{"formula": "zinc-blende GaAs", "sg": "#216", "case": "substitutional silicon on the arsenic site adjacent to a gallium-on-arsenic antisite defect, charge 0, spin 1/2, about C1 symmetry, nucleus: As with 4 Ga at 2.45 to 2.47 Å, 4.01 Å from the atom with the most spin", "xc": "r2SCAN on HSE06 geometries", "remark": "sensitive to the k-mesh; the isotropic part lacks core polarization; in a test radical the isotropic part was over 25% off the all-electron value", "⁷⁵As isotropic hyperfine coupling constant a_iso [MHz]": 38.0, "⁷⁵As anisotropic HFCC (A∥ − A_iso)/2 [MHz]": 25.0}